First-principles data

Mg2AgAu (P4/mmm) by DFT (LDA) => average DOS within approximately ±0.4 eV of the Fermi level 0.279 states/eV per atom
Sn3GeSi2N8 (Imm2), neutral N vacancy (next to 1 Ge, 1 Si and 2 Sn), 28-atom cell by MS2 => theoretical largest gap near EF 0.470 eV, theoretical E_LUMO − E_HOMO 0.000 eV
TiNiSi (P4/nmm), (100) surface plane, 5.4 Å film by DFT-PBE => mean nearest-neighbor separation 2.391 angstrom, separation of the film's two opposite outermost atomic planes 3.794 angstrom, minimum atomic pair distance r_min 2.299 angstrom
MgAl (R-3m), In incorporated on the Al sublattice (In_{Al}), 1 in 16 by MACE-MPA-0 (machine-learned potential) => substitution energy E_sub -0.09 eV